{"compound": "W (110), bare", "system": "reaction WCl5 → WCl4* + Cl* at a full inhibitor layer of acetylacetone (enol) (bound by Hacac → C5H7O2* + ½ H2; 2.7 per nm²), 1.48 nm² periodic slab model", "method": "r2SCAN+rVV10", "reacting W-Cl distance at the transition state (shorter of two) [Å]": 3.00, "longer of the two reacting W-Cl distances at the TS [Å]": 4.25, "reacting W–W distance in the transition state [Å]": 3.91}